Crystal  Space group  Method  Result
tetragonal AlFeSi  P4mm  r2SCAN  density 4.51 g/cm3; energy above the convex hull of competing phases 103 meV/atom; cohesive energy 4.48 eV per atom; DOS at EF 0.35 per eV per atom
cubic CdLa2O4  Fd-3m  r2SCAN  net magnetization 0.00 Bohr magnetons per atom